Computed values

Calculations on the reaction O-H* + SnBr4 → O-SnBr3* + HBr (first ligand exchange) on hydroxylated (111) surface of bixbyite-type In2O3, bearing 3.4 bridging OH groups per square nanometre (cell cross-section 1.78 nm² parallel to the surface) with r2SCAN+rVV10 (remark: the saddle may be that of another motion) yield a ZPE correction to the activation barrier, measured from an intermediate of -0.13 eV and a ZPE(TS) − ZPE(separated reactants) of -0.09 eV.
Calculations on the reaction N-SiH2(NEt2)* + NH3 + NH3 → N-SiH2(NH2)* + HNEt2 + NH3 (co-reactant's ligand exchange; following N-H* + SiH2(NEt2)2 → N-SiH2(NEt2)* + HNEt2; the grafted Si is bonded to one NH of the surface) on β-Si3N4(0001) with 6.0 NH2 and 6.0 NH per nm² (1.50 nm² cell) with r2SCAN+rVV10 yield a ZPE(TS) − ZPE(adsorbed reactants) of -0.01 eV, a ΔZPE (separated reactants → transition state) of 0.10 eV, a zero-point correction to the co-adsorption energy of both molecules before reaction of 0.11 eV and a ZPE(separated products) − ZPE(separated reactants) of 0.05 eV.
Calculations on the reaction AlMe2(OiPr) → AlMe(OiPr)* + Me* (dissociative adsorption) on bare m-ZrO2(-111) (calculated in a cell of 1.33 square nanometers) with r2SCAN+rVV10 yield a ZPE(TS) − ZPE(adsorbed reactants) of -0.02 eV, a ΔZPE (separated reactants → transition state) of 0.01 eV, a zero-point energy correction to the adsorption energy before reaction of 0.03 eV and a ZPVE correction to the reaction energy from separated reactants to the product of 0.03 eV.
Calculations on the reaction O-SnI3* + H2O → O-SnI2(OH)* + HI (co-reactant's ligand exchange; following O-H* + SnI4 → O-SnI3* + HI; the grafted Sn is bonded to one O and one OH of the surface) on hydroxylated rutile SnO2(110), with 4.7 terminal OH and 4.7 bridging OH per nm² (calculated in a cell of 1.29 square nanometers) with r2SCAN+rVV10 (remark: sensitive to the slab's thickness; the saddle may be that of another motion) yield a ZPE(TS) − ZPE(adsorbed reactants) of -0.16 eV and a ΔZPE (separated reactants → transition state) of -0.06 eV.
With r2SCAN+rVV10, we obtain for the reaction Ge-O-H* + SiMe3(NMe2) → Ge-O-SiMe3* + HNMe2 (next cycle's ligand exchange; following O-H* + GeCl4 → O-GeCl3* + HCl and then O-GeCl3* + H2O → O-GeCl2(OH)* + HCl and then O-GeCl2(OH)* + H2O → O-GeCl(OH)2* + HCl and then O-GeCl(OH)2* + H2O → O-Ge(OH)3* + HCl; the grafted Ge is bonded to one O of the surface) on α-cristobalite SiO2(101) surface with 4.9 single silanol groups/nm² (calculated in a cell of 1.63 square nanometers) a ZPE(TS) − ZPE(adsorbed reactants) of 0.01 eV, a ΔZPE (separated reactants → transition state) of 0.01 eV, a zero-point energy correction to the adsorption energy before reaction of 0.00 eV and a ZPE(separated products) − ZPE(separated reactants) of 0.03 eV.
With r2SCAN+rVV10, we obtain for the reaction I* + H* → HI(g) (recombinative desorption) at two bonded surface atoms (Si-I and Ge-H) on Si(110) with all other surface sites terminated by H (calculated in a cell of 1.25 square nanometers) (remark: the saddle may be that of another motion) a zero-point vibrational energy correction to the activation barrier of -0.08 eV.
With r2SCAN+rVV10, we obtain for the reaction O-H* + InMe3 → O-InMe2* + CH4 (first ligand exchange) on hydroxylated w-ZnO(10-10) (3.0 terminal OH, 3.0 bridging OH and 3.0 H2O per nm²) (cell cross-section 1.34 nm² parallel to the surface) (remark: other bonds change too) a difference in zero-point energy between the transition state and the adsorbed state of -0.10 eV and a zero-point energy correction to the adsorption energy before reaction of 0.04 eV.
With r2SCAN+rVV10, we obtain for the etch step (*Si)SiF3 + Cl(g) → *Si• + SiClF3(g) (Cl• breaking the last Si-Si back bond; once the site has reacted with 2 F2) on Si(110) with one F bonded to every outermost Si atom (simulation cell with a 1.25 nm² cross-section parallel to the surface) a ZPVE correction to the activation barrier from the adsorbed state of -0.01 eV.